Calculated properties

With HSE06, we obtain for H(Te) in BiSbTe₃ (P2/m) (an ordered alloy, on the 2n site with 1 Sb + 2 Bi neighbours at a mean 3.04 Å) (remark: this charge state isn't settled) a nearest-neighbour distance dNN of H (neighbour: Sb), charge +1 of 1.75 Å, an off-center displacement of H (charge state +1) of 1.22 Å, a nearest-neighbour distance dNN of H (neighbour: Sb), charge -1 of 1.73 Å and an off-center displacement of H (charge state -1) of 1.29 Å.